We ran hybrid DFT (HSE06) on InAl3As2P2 (Pmm2) and found that its theoretical band-gap energy is 1.7 eV.

When a neutral Pb vacancy in PbTiO3 (P2_1/m) (vs. pure elements, 30 atoms/cell) is calculated with r2SCAN+rVV10, the E_f is 4.8 eV.